Computed values

With Boltzmann equation in r2SCAN+U, we obtain for La2Cu2O5 [Pnma] (temperature: 300) (remark: without scattering by spins) a mean lattice thermal conductivity at 300 K by the Boltzmann equation in r2SCAN+U of 6.62 W/(m K), a lattice thermal conductivity in its worst direction at 300 K by the Boltzmann equation in r2SCAN+U of 6.05 W/(m K) and a ratio of the best direction's lattice thermal conductivity to the worst's at 300 K by the Boltzmann equation in r2SCAN+U of 1.19. With Boltzmann equation in r2SCAN+U, we obtain for BaCu2O4 [Fmmm, no. 69] (temperature: 300) a mean lattice thermal conductivity at 300 K by the Boltzmann equation in r2SCAN+U of 13.99 W/(m K), a lattice thermal conductivity in r2SCAN+U at 300 K in the worst direction of 4.05 W/(m K), a ratio of the lattice thermal conductivity in r2SCAN+U at 300 K in the best direction to that in the worst of 7.9, a mean width of the phonons, as a share of their frequency, in r2SCAN+U at 300 K of 1.4 % and a share of the lattice thermal conductivity that is tunnelling between modes at 300 K by the Boltzmann equation in r2SCAN+U of 2.08 %. Calculations on monoclinic CuO (temperature: 300, grain: 50) with Boltzmann equation in r2SCAN+U (remark: without scattering by spins) yield a mean lattice thermal conductivity at 300 K by the Boltzmann equation in r2SCAN+U of 53.54 W/(m K), a lattice thermal conductivity in its worst direction at 300 K by the Boltzmann equation in r2SCAN+U of 33.99 W/(m K), a ratio of the best direction's lattice thermal conductivity to the worst's at 300 K by the Boltzmann equation in r2SCAN+U of 2.03 and a mean lattice thermal conductivity in r2SCAN+U at 300 K in grains of 50 nm of 23.3 W/(m K). When CuO (C2/c) is measured, the thermal conductivity is 13.5 W/(m K) (298 K). Calculations on NaCuO2 [Cmcm, no. 63] (temperature: 300) with Boltzmann equation in r2SCAN+U yield a mean lattice thermal conductivity at 300 K by the Boltzmann equation in r2SCAN+U of 8.19 W/(m K), a lattice thermal conductivity in r2SCAN+U at 300 K in the worst direction of 3.64 W/(m K), a ratio of the lattice thermal conductivity in r2SCAN+U at 300 K in the best direction to that in the worst of 4.5, a mean width of the phonons, as a share of their frequency, in r2SCAN+U at 300 K of 2.7 % and a share of the lattice thermal conductivity that is tunnelling between modes at 300 K by the Boltzmann equation in r2SCAN+U of 5.18 %. Calculations on VF2 [Pmn21] (temperature: 300) with Boltzmann equation in r2SCAN+U (remark: without scattering by spins) yield a mean lattice thermal conductivity at 300 K by the Boltzmann equation in r2SCAN+U of 7.95 W/(m K). Calculations on WBO4 [I41/amd, no. 141] (temperature: 300, grain: 20) with Boltzmann equation in r2SCAN+U (remark: without scattering by spins) yield a mean lattice thermal conductivity at 300 K by the Boltzmann equation in r2SCAN+U of 45.52 W/(m K), a lattice thermal conductivity in its worst direction at 300 K by the Boltzmann equation in r2SCAN+U of 39.32 W/(m K), a ratio of the best direction's lattice thermal conductivity to the worst's at 300 K by the Boltzmann equation in r2SCAN+U of 1.47 and a mean lattice thermal conductivity in r2SCAN+U at 300 K in grains of 20 nm of 8.9 W/(m K). Calculations on GeVF8 [Pmna, no. 53] (temperature: 300) with Boltzmann equation in r2SCAN+U+rVV10 (remark: without scattering by spins) yield a mean lattice thermal conductivity at 300 K by the Boltzmann equation in r2SCAN+U of 4.84 W/(m K), a lattice thermal conductivity in its worst direction at 300 K by the Boltzmann equation in r2SCAN+U of 0.98 W/(m K) and a ratio of the lattice thermal conductivity in r2SCAN+U with dispersion forces at 300 K in the best direction to that in the worst of 8.2. With Boltzmann equation in r2SCAN+U, we obtain for Mg3NiO4 [Pm-3m] (temperature: 300, grain: 20) (remark: without scattering by spins) a mean lattice thermal conductivity at 300 K by the Boltzmann equation in r2SCAN+U of 39.01 W/(m K), a lattice thermal conductivity in its worst direction at 300 K by the Boltzmann equation in r2SCAN+U of 39.01 W/(m K), a ratio of the best direction's lattice thermal conductivity to the worst's at 300 K by the Boltzmann equation in r2SCAN+U of 1.00 and a mean lattice thermal conductivity in r2SCAN+U at 300 K in grains of 20 nm of 10.0 W/(m K). With Boltzmann equation in r2SCAN+U, we obtain for Cu2Pd2O3 [I41/amd, no. 141] (temperature: 300) a mean lattice thermal conductivity at 300 K by the Boltzmann equation in r2SCAN+U of 16.08 W/(m K), a lattice thermal conductivity in its worst direction at 300 K by the Boltzmann equation in r2SCAN+U of 14.24 W/(m K), a ratio of the best direction's lattice thermal conductivity to the worst's at 300 K by the Boltzmann equation in r2SCAN+U of 1.19, a mean width of the phonons, as a share of their frequency, at 300 K by the Boltzmann equation in r2SCAN+U of 0.79 % and a share of the lattice thermal conductivity that is tunnelling between modes at 300 K by the Boltzmann equation in r2SCAN+U of 2.01 %. With Boltzmann equation in r2SCAN+U, we obtain for MgTi(BO3)2 [R-3, no. 148] (temperature: 300) a mean lattice thermal conductivity at 300 K by the Boltzmann equation in r2SCAN+U of 13.63 W/(m K), a lattice thermal conductivity in its worst direction at 300 K by the Boltzmann equation in r2SCAN+U of 10.20 W/(m K), a ratio of the best direction's lattice thermal conductivity to the worst's at 300 K by the Boltzmann equation in r2SCAN+U of 1.51, a mean width of the phonons, as a share of their frequency, at 300 K by the Boltzmann equation in r2SCAN+U of 0.95 % and a share of the lattice thermal conductivity that is tunnelling between modes at 300 K by the Boltzmann equation in r2SCAN+U of 2.48 %. With Boltzmann equation in r2SCAN+U, we obtain for CsTlTi4V6O24 [R-3] (temperature: 300) a mean lattice thermal conductivity at 300 K by the Boltzmann equation in r2SCAN+U of 1.25 W/(m K), a lattice thermal conductivity in its worst direction at 300 K by the Boltzmann equation in r2SCAN+U of 1.23 W/(m K), a ratio of the best direction's lattice thermal conductivity to the worst's at 300 K by the Boltzmann equation in r2SCAN+U of 1.05, a mean width of the phonons, as a share of their frequency, in r2SCAN+U at 300 K of 5.8 % and a share of the lattice thermal conductivity that is tunnelling between modes in r2SCAN+U at 300 K of 68 %. Calculations on BaMoO4 [P21/c, no. 14] (temperature: 300, grain: 10) with Boltzmann equation in r2SCAN+U yield a mean lattice thermal conductivity at 300 K by the Boltzmann equation in r2SCAN+U of 1.01 W/(m K), a lattice thermal conductivity in its worst direction at 300 K by the Boltzmann equation in r2SCAN+U of 0.78 W/(m K), a ratio of the best direction's lattice thermal conductivity to the worst's at 300 K by the Boltzmann equation in r2SCAN+U of 1.70, a mean width of the phonons, as a share of their frequency, at 300 K by the Boltzmann equation in r2SCAN+U of 5.16 %, a share of the lattice thermal conductivity that is tunnelling between modes at 300 K by the Boltzmann equation in r2SCAN+U of 37.48 % and a mean lattice thermal conductivity in grains of 10 nm at 300 K by the Boltzmann equation in r2SCAN+U of 0.70 W/(m K).